Calculated properties

HSE06 with spin–orbit coupling gives mobile electrons in mullite-type PbAlO(BO₃) a thermopower at 900 K for a doping level of 1e+18 cm⁻³ of -742 uV/K, a thermopower at 900 K for a doping level of 1e+19 cm⁻³ of -544 uV/K, a thermopower at 900 K for a doping level of 1e+20 cm⁻³ of -346 uV/K and a thermopower at 900 K for a doping level of 1e+21 cm⁻³ of -153 uV/K.